At the r2SCAN+D3(BJ) level, TiSnTaTe$_{6}$ in P3m1 shows a density of 7.063 g cm⁻³, an average distance from each atom to its closest neighbor of 2.831 angstrom, a lattice parameter a of 3.869 angstrom, a lattice parameter c of 20.19 angstrom and an average Te-site bond length (3 nearest neighbors) of 2.832 angstrom.

At the r2SCAN+D3(BJ) level, HfNbSnS$_{6}$ in Cm shows a lattice parameter a of 13.25 angstrom, a unit-cell parameter b of 3.542 angstrom, a lattice parameter c of 8.587 angstrom, a density of 4.954 g cm⁻³, an average distance from each atom to its closest neighbor of 2.498 angstrom and a lattice angle β of the conventional cell of 104.4 °.

At the GGA-PBEsol level, U$_{2}$N$_{2}$Te in P$\bar{3}$m1 shows a formation energy from the elements of -1.26 eV atom⁻¹.

At the HSE06 level, Fe$_{7}$Pd$_{9}$ in I4/mmm (under biaxial strain of +1% in the (110) plane, other dimensions fixed) (remark: not the ground state) shows a near-Fermi-level density of states (DOS, window half-width ≈ 0.4 eV) of 0.198 states/eV per atom, a spin polarisation of the electronic states near the Fermi level of 8.87 % and a maximum local spin moment of 3.567 μ_B.

At the r²SCAN level, In$_{2}$Cu$_{3}$SnSb$_{3}$ in Cm (uniaxially strained by -1.5% along [010]) (remark: doubtful) shows a near-Fermi-level density of states (DOS, window half-width ≈ 0.2 eV) of 0.441 states/eV per atom.

At the revTPSS level, BaAuSn$_{3}$ in I4mm ((001) biaxial strain, ε = -3%) shows a calculated bandgap of 0.00 eV.

At the r²SCAN level, cubic SrTiO$_{3}$ shows a calculated bandgap of 2.41 eV. In experiments on it, the band gap is 3.2 eV (298 K).

According to r²SCAN, LaAlTiO$_{5}$ in C2/c ((001) biaxial strain, ε = +3%) (remark: doubtful: two programs disagree under PBEsol) has an effective mass of electrons of 5.07 m_0.

At the r²SCAN level, a sheet of HfS$_{2}$ shows an effective mass of electrons of 0.45 m_0.

According to HSE06, CsHI$_{2}$ in I4/mcm (uniaxially strained by -1% along [100]) has a calculated minimum direct band gap of 4.831 eV, a harmonic average of the effective mass of holes over crystal directions of 1.176 m_0, a total energy per atom referenced to zero strain of 0.121 meV atom⁻¹ and a uniaxial stress (tension positive) of -0.088 GPa.

At the HSE06 level, TaNiPt in C2/m (remark: doubtful: the average over energy may be far from the value at the Fermi level itself, and can even change the other way) shows a near-Fermi-level density of states (DOS, window half-width ≈ 0.4 eV) of 0.291 states/eV per atom.

According to GGA-PBEsol, CsClF6 in R-3m has a formation energy from the elements of -1.31 eV atom⁻¹.

According to r²SCAN, L12 CrPd3 in Pm-3m (+1.6% biaxial strain in the (001) plane, other dimensions held) has an average distance from each atom to its closest neighbor of 2.776 angstrom, a shortest Cr–neighbor distance in the first coordination shell of 2.776 angstrom and a maximum first-shell bond length around chromium of 2.798 angstrom.

According to HSE06, Pd$_{6}$NiBi in P4/mmm (uniaxially strained by +2% along [001]) has a calculated bandgap of 0.00 eV.

According to SCAN, CaSnC$_{2}$O$_{6}$ in R$\bar{3}$ (under biaxial strain of +3% in the (0001) plane, other dimensions fixed) has a calculated minimum direct band gap of 4.063 eV.

According to GGA-PBEsol, Ni$_{7}$AlGe$_{2}$ in I4/mmm (under biaxial strain of +1.5% in the (001) plane, other dimensions fixed) has a near-Fermi-level density of states (DOS, window half-width ≈ 0.2 eV) of 0.452 states/eV per atom, a total energy per atom referenced to zero strain of 6.134 meV atom⁻¹ and a mean in-plane stress σ$_{∥}$ (positive = tensile) of 5.264 GPa.

According to HSE06, Na$_{2}$SrSe$_{2}$ in P$\bar{3}$m1 ((11$\bar{2}$0) biaxial strain, ε = +2%) has an average volume per atom of 28.5 A^3/atom.

According to revTPSS, BaGaBO$_{4}$ in Pnma has an effective mass of electrons of 0.42 m_0.

According to PET-OMat-S (machine-learned potential), CuGaSnSe4 in I-4 has an average volume per atom of 25.9 A^3/atom.

According to GGA-PBEsol, KIn2TiCl6 in R3 (-3% uniaxial strain along [1-100]) has a near-Fermi-level density of states (DOS, window half-width ≈ 0.2 eV) of 0.696 states/eV per atom, a spin polarisation of the electronic states near the Fermi level of 100 % and a maximum local spin moment of 0.869 μ_B.

According to r²SCAN, NbMoSiC$_{3}$ in P3m1 (ordered P3m1 structure with 21% unlike-atom pairs) (remark: doubtful: a label or description may not fit the structure that was computed) has a near-Fermi-level density of states (DOS, window half-width ≈ 0.4 eV) of 0.456 states/eV per atom and a total energy with respect to the P3m1 configuration with 14% unlike-atom pairs of 3.144 meV atom⁻¹.

According to GGA-PBEsol, MgSiO$_{3}$ ilmenite ((11$\bar{2}$0) biaxial strain, ε = +3%) has a photon energy at which the absorption coefficient reaches 10 μm⁻¹ of 6.450 eV, a reflectance R at λ = 589 nm of 8.446 %, an index of refraction at 589 nm of 1.819, a k (589 nm) of 0.000, an index of refraction at 193 nm of 2.115 and a k (193 nm) of 0.149. In experiments on unstrained MgSiO3 (clinoenstatite), the refractive index is 1.654 (at 589 nm, single listed index).

According to MS2, Pd$_{3}$Ga$_{7}$ in Im$\bar{3}$m (remark: doubtful) has a near-Fermi-level density of states (DOS, window half-width ≈ 0.4 eV) of 0.275 states/eV per atom.

According to r²SCAN, Cr$_{8}$N in P4$_{2}$/mnm has a formation energy from the elements of 0.15 eV atom⁻¹.